## amorphous InGaZnO₄ (a-InGaZnO₄), O atom (neighbours Ga at 1.86 Å (which has 5 O), Ga at 1.89 Å (5 O), In at 2.16 Å (5 O)), defect-free, melt-quenched sample 6, broadened by 1 eV, energy scale aligned to the experimental peak of ZnO
LAK with a full core hole on r²SCAN geometries results
remark: such values missed their lab check; a learned potential made the glass
O K-edge absorption onset at a cross section of 0.25 Mb: 531.98 eV
O K-edge absorption centroid position in the 528–548 eV window: 538.92 eV
O K-edge XANES peak energy (peak 1 of 3): 533.4 eV
photon energy of O K-edge absorption peak 2 of 3: 539.0 eV
E_peak (O K-edge absorption, peak 3 of 3): 540.9 eV